Formula & Symmetry & Case & Functional & Remark & Result \\
\hline
gas-phase EI fragmentation pathway OsF$_{4}$ + e⁻ → OsF$_{3}$ + F⁺ + 2e⁻ & - & - & r2SCAN-D4//ωB97X-D3(BJ) & not checked against measurements; a ground state's spin is unsure & E$_{th}$ (thermochemical, 0 K) 22.00 eV \\
gas-phase reaction ReF6 + H2O → ReF5(OH) + HF & - & - & r2SCAN-D4//PBE0-D3(BJ) & not checked against measurements; spin-orbit coupling is treated only roughly & ΔH_298K for the reaction 5.7 kJ/mol \\
RuAl (ruthenium aluminide) & Pm-3m & (3 3 -1) surface plane, off-axis (110), non-reconstructed, step termination of second-lowest PBEsol energy at midpoint μ, min. coordination 7 at Ru, Al deficiency of 0.5 atoms/period after accounting for bulk and terraces & LDA on rescaled PBEsol geometries & not checked against measurements & surface energy γ (chemical potentials midway between the pure elements' limits) 3.3 J m⁻² \\
Hf$_{0.5}$Zr$_{0.5}$O$_{2}$ in the tetragonal P42/nmc structure with Sc replacing 6.25% of the cations, charge-balanced by vacancies on 1.56% of the O sites & - & in-plane cell vectors of the polar phase's (001) plane scaled by -3% biaxial strain, own orientation of lowest energy, one special quasi-random Hf$_{15}$Zr$_{15}$Sc$_{2}$O$_{63}$ cell & DFT (PBEsol) & the same calculation in r2SCAN+rVV10 missed its lab check & mean static dielectric constant at fixed strain 43.3; static ε$_{r}$ normal to the film (constant strain, C$_{4}$ axis along the film normal) 19.7; lowest principal static dielectric constant at constant strain 19.7; middle principal static relative permittivity at fixed strain 48.6; highest principal static k value at fixed strain 61.6 \\
monoclinic HfO2 & P21/c & interstitial Hf, net spin 0 μB at charge +4 and 1 μB at charge +3 & r2SCAN + one-dimensional multiphonon theory with HSE06 coupling & from an extrapolated curve; other routes probably dominate; such values missed their lab check badly, and real capture can be far faster & electron capture cross section by direct multiphonon emission at 300 K for the defect in charge state +4 6.6e-19 cm² \\
zincblende silicon carbide & - & Mg$_\text{Si}$, under the most favourable growth conditions for the dopant, Δμ_Mg = -0.01 eV and Δμ_Si = -0.59 eV relative to the elemental phases & r2SCAN with HSE06 band edges + a polaron self-interaction correction & not checked against measurements & formation energy at the VBM for charge state -1 5.15 eV; E$_{form}$ (E$_{F}$ at midgap) 4.04 eV \\
reaction H$_{2}$O$_{2}$ + SiHF(OH)$_{2}$ → H$_{2}$O + SiF(OH)$_{3}$ in aqueous solution & - & undissociated species, c = 1 mol/L, pure H2O as implicit solvent only & PBE0-D3(BJ)/SMD//B3LYP-D4 & checked against only a few measurements & Gibbs free energy change for the reaction at 25 °C -438.7 kJ/mol \\
the gas-phase reaction GaMe2Et → GaMe2 + Et & - & - & a collision-limit estimate on PBE0-D3(BJ) & not checked against measurements & log10 k$_{∞}$ (s⁻¹), upper bound, 200 °C -12.0; log10 k$_{∞}$ (s⁻¹), upper bound, 300 °C -6.6; log10 k$_{∞}$ (s⁻¹), upper bound, 400 °C -2.7 \\
isolated B⁰–Co⁰ atom pair & - & lowest electronic state obtained, classical binary collision, repulsive part of the potential only, energy in the centre-of-mass frame & scalar-relativistic MP2 & not checked against measurements; far from CCSD(T), as second order isn't enough & σ$_{m}$ at 100 eV 1.69 Å²; σ$_{m}$ at 300 eV 0.984 Å²; σ$_{m}$ at 1000 eV 0.436 Å²; σ$_{m}$ at 3000 eV 0.177 Å² \\
amorphous In-Ga-Zn-O (In:Ga:Zn = 2:3:1) & - & Zn atom (bonded to 5 O at 1.97 to 2.31 Å), no defects, quench #1 & r2SCAN with semicore states & such values missed their lab check; a learned potential made the glass & nuclear quadrupole coupling constant C_Q of ⁶⁷Zn -18.9 MHz \\
gas-phase dissociation SiMe2(SiH3)⁺ → SiMe2⁺ + SiH3 & - & - & ωB97M-V//ωB97X-D3(BJ) & not checked against measurements & energy change on dissociation at 0 K 3.52 eV \\
AlH2(acac) adsorbed on Al/Ni-terminated NiAl(110) & - & acac: acetylacetonate & rev-vdW-DF2 & this method missed its lab check on binding energies & Gibbs adsorption energy within the harmonic approximation at 200 °C and 10 Pa -0.56 eV; Gibbs adsorption energy within the harmonic approximation at 300 °C and 10 Pa -0.28 eV; Gibbs adsorption energy within the harmonic approximation at 400 °C and 10 Pa 0.00 eV \\
Si (silicon) & - & nearest-neighbor Cu$_\text{i}$–Zn$_\text{Si}$ pair, charge 0, spin 1/2, about Cs symmetry, nucleus: Si with 4 Si at 2.36 to 2.37 Å, 3.82 Å from the atom with the most spin, mean of 2 alike & HSE06 hybrid DFT & the isotropic part lacks core polarization & smallest-magnitude principal value of the ²⁹Si hyperfine tensor -8.31 MHz; ²⁹Si principal hyperfine coupling constant (intermediate in magnitude) -8.85 MHz; largest-magnitude principal value of the ²⁹Si hyperfine tensor -21.2 MHz \\
As$_{2}$Se$_{3}$ with an amorphous structure & - & reaction As-Se + H2O → As-OH + H-Se of one molecule with one As-Se bond, attack at As 3-fold coordinated by Se, leaving Se 2-fold coordinated by As with a 86° bond angle, one 2.4 Å bond chosen for low TS and product energies & r2SCAN+rVV10 & a learned potential made the glass & zero-point shift in the energy of the molecular precursor state at the bond (free gas and empty glass as reference) 0.05 eV \\
In monovacancy in a free-standing InSe monolayer & - & - & HSE06 hybrid DFT & one charge is never the lowest in HSE06 (negative U); such values missed their lab check & transition level ε(0/+) measured from the VBM 1.02 eV; transition level ε(0/+) measured down from the CBM 1.24 eV; position of the +1/0 defect transition level relative to E$_{vac}$ -5.41 eV; transition level ε(-/0) measured from the VBM 0.78 eV; transition level ε(-/0) measured down from the CBM 1.49 eV; position of the 0/-1 defect transition level relative to E$_{vac}$ -5.66 eV \\
reaction V(OH)(g) + e⁻ → V⁺(g) + OH(g) + 2e⁻ & - & - & ωB97M-V//ωB97X-D3(BJ) & not checked against measurements & E$_{th}$ (thermochemical, 0 K) 10.92 eV \\
zinc-blende ZnS & F-43m & vacancy of S, in its lowest form at each charge & DD-r2SCAN & not checked against measurements & diagonal component of the isotropic elastic dipole tensor, P$_{11}$ = P$_{22}$ = P$_{33}$ (charge state +2, E$_{F}$ at VBM, positive for lattice expansion) 10.5 eV \\
dissociation step *CC(O)CC(C)O → *CC(C)O + *CCO on the (321) facet of Mo & - & - & harmonic transition-state theory on RPBE//rev-vdW-DF2 & - & log10 of the forward rate constant in s⁻¹ at 200 °C 1.7; log10 of the forward rate constant in s⁻¹ at 300 °C 3.8; log10 of the forward rate constant in s⁻¹ at 400 °C 5.3; log10 of the reverse reaction rate per site in s⁻¹ at unit coverages and 300 °C 0.3 \\
the gas-phase reaction cyclo[C(CH3)CH2CH2CH2CH] → cyclo[C(CH3)CHCH2CHCH] + H2 & - & - & PBE0-D3(BJ) & not checked against measurements & ΔH_298K of reaction 114.2 kJ/mol; ΔS$_{reaction}$ (T = 298 K, P = 1 bar) 116 J/(mol K) \\
amorphous SiO$_{2}$ surface with an OH density of 4.1 nm⁻² & - & etch step (*O)SiF3 + CF2(g) → SiF3-CF2-*O (CF2 inserting into the Si-O back bond; once the site has reacted with 2 HF), bonded neighbors of one Si in the initial state: F (1.56 Å), F (1.57 Å), F (1.57 Å), O (1.60 Å), lateral cell area 1.45 nm² & HSE06-D3(BJ)//r2SCAN+rVV10 & r2SCAN+rVV10 missed its lab check on barriers; one patch of a glass that a learned potential made; one site of one small amorphous model; the surface is metastable, as it has a lower form & activation barrier relative to the adsorbed state 0.69 eV; E$_{TS}$ relative to the separated reactants 0.30 eV; energy barrier for the back reaction 1.17 eV \\
wurtzite BeO & P63mc & vacancy of Be next to a vacancy of O, charge 0, atom: O with 3 Be at 1.54 to 1.56 Å, 1.8 Å from the defect & PBEsol ΔSCF on r2SCAN geometries & such values missed their lab check & ΔE$_{B}$(O 1s) relative to the perfect crystal -1.70 eV \\
amorphous In-Ga-Zn-O (In:Ga:Zn = 3:1:1) & - & Ga atom (neighbours O at 1.82, 1.83, 1.86 and 1.94 Å; nearest metal In at 2.91 Å; 2.67 Å from the defect) at interstitial H (charge +1; as a hydroxyl; nearest metals Zn at 2.4 Å, In at 2.6 Å, Ga at 2.7 Å, In at 3.1 Å and In at 3.1 Å) & LAK on r2SCAN geometries & such values missed their lab check; a learned potential made the glass & C_Q(⁷¹Ga) -21.3 MHz; electric-field-gradient (EFG) asymmetry η 0.82 \\
bixbyite dysprosium oxide & - & F$_\text{O}$, Δμ$_{i}$ = 0 for all elements, relative to the elemental phases & r2SCAN with HSE06 band edges & the guest's 4f shell is frozen; not checked against measurements & E$_{form}$ (E$_{F}$ at midgap) -1.21 eV; lowest-formation-energy charge state at midgap 1 e \\
Co (0001), bare & - & bis(ethylcyclopentadienyl)ruthenium adsorbed on a full inhibitor layer of butanal (bound by butanal → C4H7O* + ½ H2; 6.1 per nm²), less one molecule per cell,, slab cell with a surface area of 1.47 nm² & optB88-vdW//r2SCAN+rVV10 & not checked against measurements; the reference layer relaxed to a lower form & ΔE$_{ads}$ for the molecularly adsorbed state (negative = stable) -0.71 eV \\